Calculated properties

gas-phase reaction Zr(SiH3)Cl3 → Zr(SiH3)Cl2 + Cl by PBE0-D3(BJ) -> Zr-Cl distance to the leaving ligand in the reactant 2.315 Å, total Wiberg-Mayer bond order to the leaving ligand 1.07, relaxed force constant of the bond that breaks 245 N/m, Bader charge on the leaving ligand in the reactant -0.60 e, electronic dissociation energy to unrelaxed fragments 515 kJ/mol
the gas-phase reaction ZrCl3(NEt2) → ZrCl2(NEt2) + Cl by PBE0-D3(BJ) -> Zr-Cl distance to the leaving ligand in the reactant 2.358 Å, total Wiberg-Mayer bond order to the leaving ligand 0.94, relaxed force constant of the bond that breaks 215 N/m, Bader charge on the leaving ligand in the reactant -0.65 e, electronic dissociation energy to unrelaxed fragments 517 kJ/mol